outward diffusion of O at the Rh(110) surface, 1.6 O atoms/nm², from its most stable site up to 2.15 Å deep to that on the surface / rev-vdW-DF2 / overall energy barrier without zero-point correction: 0.59 eV / barrier zero-point correction ΔZPE: -0.04 eV / pre-exponential factor at 300 °C: 9.9e+12 s⁻¹
(101) surface of α-cristobalite SiO2 with a single-silanol density of 4.9 nm⁻², etch step (*O)3SiCl + HF(g) + H2O(g) → (*O)2SiClF + *OH + H2O(g) (HF breaking the Si-O back bond, with H2O as the proton's relay), simulation box with 1.63 nm² in-plane area / rev-vdW-DF2//r2SCAN+rVV10 (remark: r2SCAN+rVV10 missed its lab check on barriers; a better way to the gas may need less; a higher saddle may lie on the way; a lower path may exist) / max(E_later − E_earlier) over all pairs of states on the reaction pathway, desorption included: 1.62 eV
outward hopping of C atoms at the CoSi2(110) surface with Co/Si termination, carbon at 1.2 atoms per nm², moving from its lowest energy minimum at depths of 2.15 to 4.3 Å to its lowest at depths up to 2.15 Å / RPBE on rescaled rev-vdW-DF2 geometries (remark: not checked against measurements; metastable, as a structure with a displaced host atom lies lower; a lower route may have been missed; a lower minimum on the inner side makes the barrier from there higher) / overall energy barrier without zero-point correction: 0.54 eV
Ru(0001) with 4.0 F/nm² on the terrace, etch step *RuO2F + *F → RuO2F2(g) (the Ru is an adatom, and takes F from the terrace), periodic surface cell, 1.01 nm² in area / r2SCAN+rVV10 (remark: not checked against measurements; a higher saddle may lie on the way; the path was followed in a higher electronic state) / largest cumulative energy rise from any state to a later one on the reaction and desorption pathway: 5.53 eV
C migration toward the Si-terminated (011) face of PtSi from below, axes b < a < c, 1.3 C atoms/nm², from its most stable site 2.37 to 4.73 Å deep to that up to 2.37 Å deep / r2SCAN+rVV10 on rescaled rev-vdW-DF2 geometries (remark: not checked against measurements) / overall energy barrier without zero-point correction: 0.76 eV
bare rutile TiO2(110), etch step *OH + *OH → *O + H2O(g) (H2O forming from OH and a neighbouring OH; once the site has reacted with 2 HF), 1.15 nm² cell / ωB97M-V//r2SCAN+rVV10 (remark: not checked against measurements; a better way to the gas may need less; sensitive to the slab's thickness; the initial surface may have a lower form) / largest cumulative energy rise from any state to a later one on the reaction and desorption pathway: 2.27 eV
inward diffusion of F at the Al-terminated γ-TiAl(110) surface, indices of the four-atom cell, 1.5 F atoms/nm², from its most stable site up to 2.15 Å deep to that 2.15 to 5 Å deep / BEEF-vdW on rescaled rev-vdW-DF2 geometries (remark: not checked against measurements) / overall energy barrier without zero-point correction: 0.60 eV
aminated monoclinic HfO2(001), with 3.8 bridging NH2 and 3.8 bridging OH per nm², etch step *Hf + *NH2 + HCl(g) + H2O(g) → *Hf-Cl + H2O(g) + NH3(g) (HCl turning NH2 into NH3, with H2O as the proton's relay), periodic surface cell, 1.06 nm² in area / HSE06-D3(BJ)//r2SCAN+rVV10 (remark: not checked against measurements; a barrierless path may exist; a better way to the gas may need less; a lower path may exist; the barrier may be largely the molecule's release from another site; the surface is metastable, as it has a lower form) / largest cumulative energy rise from any state to a later one on the reaction and desorption pathway: 1.55 eV
N migration toward the Si-terminated (021) face of ZrSi2 from below, axes c < a < b, 1.6 N atoms/nm², from its most stable site up to 2.58 Å deep to that on the surface / rev-vdW-DF2 (remark: not checked against measurements; a host atom moved far off its site) / overall energy barrier without zero-point correction: 0.37 eV / barrier zero-point correction ΔZPE: -0.01 eV / pre-exponential factor at 300 °C: 4.9e+12 s⁻¹
α-AlF3(01-12) at its fivefold-coordinated site, ligand transfer F* + TiCl4 → Cl* + TiFCl3, which hands Cl to a top Al atom (originally bonded to 5 F), periodic surface cell, 1.92 nm² in area / RPBE//r2SCAN+rVV10 (remark: r2SCAN+rVV10 missed its lab check on barriers; a higher saddle may lie on the way; a lower path may exist; the ligand ends on another atom; the saddle may be that of another motion) / largest cumulative energy rise from any state to a later one on the reaction and desorption pathway: 1.22 eV
outward diffusion of H at the Mo(110) surface, 1.8 H atoms/nm², from its most stable site up to 2.15 Å deep to that on the surface / BEEF-vdW on rescaled rev-vdW-DF2 geometries / overall energy barrier without zero-point correction: 0.02 eV
hydroxylated tetragonal SrTiO3(001), SrO-ended, with 3.3 OH that bridge two Sr and 3.3 lattice OH per nm², etch step *Sr + *OH + HCl(g) → *Sr-Cl + H2O(g) (HCl turning OH into H2O, with its Cl going to Sr), 1.21 nm² cell / RPBE//r2SCAN+rVV10 (remark: not checked against measurements; a better way to the gas may need less; no saddle was found; the surface is metastable, as it has a lower form) / largest cumulative energy rise from any state to a later one on the reaction and desorption pathway: 0.67 eV
inward migration of atomic hydrogen at the (111) surface of iridium, adsorbed hydrogen at 15.5 atoms per nm² (9 per cell), only the most loosely bound atom leaving the adlayer, from its most favorable surface site to its most favorable site at most 2.15 Å below the surface / rev-vdW-DF2 (remark: not checked against measurements; a lower route may have been missed) / overall energy barrier without zero-point correction: 1.09 eV
inward diffusion of O at the ferromagnetic Ni(111) surface, oxygen at 2.1 atoms per nm², moving from its lowest energy minimum at depths up to 2.15 Å to its lowest at depths of 2.15 to 4.3 Å / r2SCAN+rVV10 on rescaled rev-vdW-DF2 geometries / overall energy barrier without zero-point correction: 1.65 eV
chlorine-passivated silicon (001) 2×1 surface with one buried Ge atom just under the reaction site, reaction SiH4(g) + Cl* → H* + SiH3Cl(g) (exchange with a surface group; the two bonds swap partners) at a surface Si atom, slab model with a 2.36 nm² lateral cell / ωB97M-V//r2SCAN+rVV10 with a CCSD(T) cluster correction (remark: not checked against measurements; includes a rearrangement after desorption) / max(Ej − Ei) over all states i and later states j of the reaction path, including the desorbed state: 1.74 eV
inward migration of atomic oxygen at the (111) surface of copper, O at 2.0 at./nm², from its strongest binding site on the surface to its strongest within 2.15 Å below it / r2SCAN+rVV10 on rescaled rev-vdW-DF2 geometries / overall energy barrier without zero-point correction: 1.64 eV
Pt(111) with 3.7 F/nm² on the terrace, etch step *PtF + *F → PtF2(g) (the Pt is an adatom, and takes F from the terrace), periodic surface cell, 1.07 nm² in area / r2SCAN+rVV10 (remark: not checked against measurements; a higher saddle may lie on the way; its electronic state is in doubt; the open-shell product is less sure) / largest cumulative energy rise from any state to a later one on the reaction and desorption pathway: 2.68 eV
outward hopping of H atoms at the RhAl(110) surface with Al/Rh termination, surface coverage of 10.6 H atoms per nm², 8 per supercell, most weakly adsorbed atom going from its most favorable site no deeper than 2.15 Å to its most favorable surface site, the rest left on the surface / BEEF-vdW on rescaled rev-vdW-DF2 geometries (remark: not checked against measurements) / overall energy barrier without zero-point correction: 0.06 eV
out-diffusion of oxygen at the C54-TiSi2(111) surface with Si termination, axes a < b < c, the most weakly bound atom of an adsorbed layer of 10.3 O atoms/nm² (7 per cell), with the others left on the surface, from its most stable site 2.15 to 4.3 Å deep to that up to 2.15 Å deep / BEEF-vdW on rescaled rev-vdW-DF2 geometries (remark: not checked against measurements; the clean surface is partly reconstructed) / overall energy barrier without zero-point correction: 0.18 eV
inward hopping of H atoms at the NiSi(010) surface with Ni/Si termination, axes b < a < c, 1.7 H atoms/nm², from its most stable site up to 2.15 Å deep to that 2.15 to 4.3 Å deep / BEEF-vdW on rescaled rev-vdW-DF2 geometries (remark: not checked against measurements) / overall energy barrier without zero-point correction: 0.37 eV
(2×1) Si(100) with Cl on every dimer atom, one each, etch step (*Si)2(*SiCl)GeCl → the surface without it + GeCl2(g) (GeCl2 leaving, with its neighbour's Cl; Ge in place of the reacting Si atom), periodic surface cell, 1.18 nm² in area / rev-vdW-DF2//r2SCAN+rVV10 (remark: r2SCAN+rVV10 missed its lab check on barriers; a spin crossing wasn't calculated; for the first to leave a perfect terrace; other bonds change too; the products lie above the transition state; the saddle covers only part of the step) / largest cumulative energy rise from any state to a later one on the reaction and desorption pathway: 4.28 eV
W(110) with 3.5 Cl/nm² on the terrace, etch step *WOCl2 + *Cl → WOCl3(g) (the W is an adatom, and takes Cl from the terrace), periodic surface cell, 1.13 nm² in area / RPBE//r2SCAN+rVV10 (remark: not checked against measurements; a higher saddle may lie on the way; the open-shell product is less sure) / largest cumulative energy rise from any state to a later one on the reaction and desorption pathway: 3.50 eV
β-ZrF4 (100) surface, ligand transfer F* + AlCl(CH3)2 → CH3* + AlFCl(CH3), which hands CH3 to a top Zr atom (originally bonded to 6 F; already with 2 CH3 in place of as many F), periodic surface cell, 1.54 nm² in area / HSE06-D3(BJ)//r2SCAN+rVV10 (remark: r2SCAN+rVV10 missed its lab check on barriers; a higher saddle may lie on the way; a lower path may exist; the barrier may be largely the molecule's release from another site; the ligand ends on another atom; the saddle may be that of another motion; this method's largest rise lies between other states) / largest cumulative energy rise from any state to a later one on the reaction and desorption pathway: 2.79 eV
H migration toward the Al-terminated (110) face of Al3Ta from below, surface coverage of 10.0 H atoms per nm², 7 per supercell, most weakly adsorbed atom going from its most favorable site no deeper than 2.15 Å to its most favorable surface site, the rest left on the surface / r2SCAN+rVV10 on rescaled rev-vdW-DF2 geometries (remark: not checked against measurements) / overall energy barrier without zero-point correction: 0.27 eV